Simulation summary

formula, symmetry, case, method, remark, formation enthalpy [eV]
SiGe, Pm, "neutral Si vacancy (site 4 of 4), 32-atom cell, Ge-rich", PW91, doubtful: it includes the strain energy of another functional's geometry, 2.70
YNiO3, Pnma, "neutral vacancy on the Y sublattice (V_Y), 40-atom supercell, elemental reference states", DFT (r2SCAN), doubtful: it includes the strain energy of another functional's geometry, 12.79
GeSiO4, Cmmm, "neutral Si vacancy, 24-atom cell, from the pure elements", DFT (r2SCAN), -, 15.13
GeSi11, Pmm2, "neutral Si vacancy (site 6 of 7), 24-atom cell, Ge-rich", rSCAN, doubtful: it includes the strain energy of another functional's geometry, 3.87
CsRbO6Cl2, R3m, "neutral Cl vacancy (site 2 of 2), 30-atom cell, from the pure elements", DFT (r2SCAN), doubtful: it includes the strain energy of another functional's geometry, 1.66
AuAgTe4, P2/c, "neutral Te vacancy (4-fold site), 24-atom cell, from the pure elements", DFT (LDA), doubtful: it includes the strain energy of another functional's geometry, 1.41
Zn2Cd2Se3Te, P3m1, "neutral vacancy on the Cd sublattice (V_Cd) (next to 4 Se), 32-atom supercell, elemental reference states", MACE-MPA-0 (machine-learned potential), -, 2.17
In2PAs, Cm, "neutral vacancy on the In sublattice (V_In) (site 5 of 6), 24-atom supercell, elemental reference states", MACE-MPA-0 (machine-learned potential), -, 2.63
SrHfSe6, -, "neutral vacancy on the Se sublattice (V_Se) (4-fold site) in a sheet, 32-atom supercell, elemental reference states", DFT (r2SCAN), doubtful: it includes the strain energy of another functional's geometry, 0.33
In4GaAs5, Cm, "neutral vacancy on the In sublattice (V_In) (site 3 of 4), 30-atom supercell, elemental reference states", MACE-MPA-0+D3(BJ) (machine-learned potential), -, 2.22
MgCdSn2O6, R3, "neutral Li at an interstitial site (Li_i), 40-atom supercell, elemental reference states", DFT-PBE, -, -0.58
InGaSSe, R3m, "neutral vacancy on the In sublattice (V_In), 28-atom supercell, elemental reference states", PBE+D3(BJ), -, 2.58
γ-brass Au5Cd8, -, "neutral Au interstitial (Au_i), Cd-rich limit, 26-atom supercell", DFT-PBE, doubtful, 0.49
Nb3VSe8, P3m1, "neutral vacancy on the Nb sublattice (v_Nb) (site 1 of 3), 36-atom supercell, elemental reference states", PBE+D3(BJ), -, 4.54
Ti2CN, R-3m, "neutral O at an interstitial site (O_i), 28-atom supercell, elemental reference states", revPBE, doubtful: it includes the strain energy of another functional's geometry, 1.97
LiTi2S4, Fd-3m, "neutral S-on-Li antisite, 28-atom cell, from the pure elements", DFT-PBE, doubtful: it includes the strain energy of another functional's geometry, 3.82
Nb5Ge3, Fmmm, "neutral Nb vacancy (4-fold site), 32-atom cell, Nb-rich", DFT-PBE, doubtful: it includes the strain energy of another functional's geometry, 1.20
orthorhombic PtSi, Pnma, "neutral Pt vacancy, 32-atom cell, Pt-rich", SevenNet-0 (machine-learned potential), -, 1.45
WMoS4, P-6m2, "neutral W-on-Mo antisite, 24-atom cell, from the pure elements", r2SCAN+rVV10, doubtful: it includes the strain energy of another functional's geometry, 0.23
ZrSi2-type HfSi2, -, "neutral O at an interstitial site (O_i), Hf-rich limit, 30-atom supercell", WC, doubtful: it includes the strain energy of another functional's geometry, -1.35
simple cubic Ge, Pm-3m, "neutral B interstitial, 32-atom cell, from the pure elements", DFT (r2SCAN), doubtful: it includes the strain energy of another functional's geometry, 2.07
HfReS2Se2, P-6m2, "neutral vacancy on the Se sublattice (V_Se), 24-atom supercell, elemental reference states", DFT (LDA), doubtful: it includes the strain energy of another functional's geometry, 2.67
SiO2, P6322, "neutral vacancy on the O sublattice (V_O) (site 1 of 2), O-rich limit, 36-atom supercell", revPBE+D3, doubtful: it includes the strain energy of another functional's geometry, 4.65
delta-MoN, P63mc, "neutral B interstitial, 32-atom cell, Mo-rich", DFT-PBE, -, 3.70